First-principles data

Crystal & Symmetry & Case & Functional & Remark & Result \\
\hline
Si2N2O & Cmc21 & +1.2% shear strain between [100] and [010] & r2SCAN & - & reciprocal of the direction-averaged inverse hole effective mass 2.393 m_e; E_strain 0.432 meV/atom; shear stress 0.955 GPa \\
MgGa6Al & P4/mmm & at 2.5 GPa & PBEsol & - & cell volume per atom 16.8 Å³/atom \\
B19 TiPd & Pmma & -1% uniaxial strain along [001] & HSE06 & - & calculated Eg 0.00 eV \\
brownmillerite Sr2In2O5 & Ima2 & - & SevenNet-0 (machine-learned potential) & - & enthalpy of formation -2.15 eV/atom \\
Fe2O & P-3m1 & - & r2SCAN & - & total magnetic moment per atom 2.26 μB/atom \\
ZrAlFe2Ir2Ga2 & P-4m2 & - & MACE-MPA-0 (machine-learned potential) & - & cell volume per atom 14.4 Å³/atom \\
PbZn4Se5 & I-4m2 & - & MS0 & - & enthalpy of formation -0.57 eV/atom \\
MoNbCSi & R3m & at 3 GPa & vdW-DF-cx & - & DOS within ~0.2 eV of EF 0.858 states/eV per atom; Fermi-surface average of vF 3.528 10⁵ m/s \\
NbCrSe5 & P2_1/m & - & r²SCAN+rVV10 & - & cell volume per atom 21.7 Å³/atom \\
HgPb3Se2Te2 & Cmmm & -2.4% biaxial strain in the (010) plane & GFN1-xTB (tight binding) & - & cell volume per atom 26.2 Å³/atom \\
HfSi2O6 & C222 & at 10 GPa & PBEsol & - & cell volume per atom 15.3 Å³/atom \\
MgZrSi2O7 & C2 & - & HSE06 & - & average Mg-site bond length (4 nearest neighbors) 2.087 angstrom \\
Mg2Pd2Ga3 & C2/m & - & TM & - & DOS within ~0.2 eV of EF 0.288 states/eV per atom \\
Cd5BeS3Te3 & Cm & - & PBEsol & - & me* 0.11 m_e \\
C6H4N2O4 & P2_1/c & - & r²SCAN+D3(BJ) & doubtful & reciprocal of the direction-averaged inverse hole effective mass 4.851 m_e \\
Hf4TiS5Se5 & P3m1 & -1% biaxial strain in the (0001) plane & vdW-DF2 & doubtful: the gap is so narrow that the bands may be crossed or inverted & calculated Eg 0.03 eV \\
Co8Pt & I4/mmm & - & HLE17 & - & DOS within ~0.2 eV of EF 0.780 states/eV per atom; spin polarisation near the Fermi level -73.30 %; largest on-site spin moment 1.774 μ_B \\
L12 CrPd3 & - & -0.8% biaxial strain in the (001) plane & r2SCAN & - & total magnetic moment per atom 0.00 μB/atom \\
In2TiF6 & P-3m1 & - & TM & - & reciprocal of the direction-averaged inverse hole effective mass 1.798 m_e \\
LaFeS3 & Pnma & - & PBEsol & - & DOS within ~0.4 eV of EF 0.752 states/eV per atom; spin polarisation near the Fermi level -48.23 %; largest on-site spin moment 2.284 μ_B \\
Fe2CoAlC & P4/mmm & at 3 GPa & r2SCAN & doubtful & cell volume per atom 10.6 Å³/atom \\
FeB-type MnB & Pnma & +1.5% biaxial strain in the (010) plane & r2SCAN & - & first-shell B bond distance (max.) 1.795 angstrom; lattice strain perpendicular to the (010) planes -0.791 % \\
ordered Zr0.2Ti0.8Te2 & P-3m1 & - & rVV10 & - & cell volume per atom 28.6 Å³/atom \\
Ti2WCr2Mo & C2/m & - & MACE-MPA-0 (machine-learned potential) & - & minimum optical phonon frequency ω_min at the Γ point (imaginary modes negative) 119.5 1/cm \\